When the (001) surface plane of Ni₃B (space group Pnma) (non-spin-polarized) is calculated with LDA, the work function is 5.4 eV.